Crystal; Case; Theory; Remark; Result
aqueous H2O2/F⁻ oxidation of the Si-Ge bond in a SiH(GeH3)2-GeH3 cluster representing SiGe; nonconcerted oxidation, 3 additional explicit H₂O, 1 M preformed etchant complex; LC-ωPBE-D3(BJ)/SMD//B3LYP-D4; "this method missed its lab check; ωB97M-V's barriers for Ge and SiGe are far above those from measured etch rates"; "largest free energy barrier at 25 °C measured from the reactants or any preceding minimum 137.5 kJ mol⁻¹; lg(k/s⁻¹) per bond from Eyring theory at 25 °C and c(preassociated etchant) = 1 mol/L -11.3"
Hf0.5Zr0.5O2/SiO2 on Si(001); "O atom (bonded to 2 Si at 1.62 to 1.69 Å with an angle of 158°; 2.4 Å from the defect's centre; 2.2 Å into the amorphous SiO2 from the SiO2/Hf0.5Zr0.5O2 interface nearest the channel's lower face) at an O vacancy (charge 0; 0.1 Å into the amorphous Hf0.5Zr0.5O2 from the SiO2/Hf0.5Zr0.5O2 interface nearest the channel's lower face) in a stack"; HSE06 ΔSCF; "atoms' shifts narrowly missed their lab check; one small model of the interface"; O 1s core-level shift (CLS) referenced to the mean binding energy within the a-SiO2 on the channel's upper side in the absence of the defect -0.68 eV